{"compound": "Ba3GeO(100) surface", "space_group": "No. 62", "system": "t_film = 11.3 Å", "method": "HSE06", "remark": "doubtful: it includes the strain energy of another functional's geometry", "surface energy [J/m²]": 0.43}
{"compound": "WCr(001) surface", "space_group": "No. 74", "system": "t_film = 8.5 Å", "method": "r2SCAN+rVV10", "surface energy [J/m²]": 3.76}
{"compound": "Ag2CdSiS4", "space_group": "I-42m", "system": "(100) surface, 5.5 Å film", "method": "PET-MAD-S 1.6 (machine-learned potential)", "surface energy [J/m²]": 0.55}
{"compound": "TiW", "space_group": "Cmme", "system": "(010) surface, 9.1 Å film", "method": "EAM (force field)", "surface energy [J/m²]": 1.90}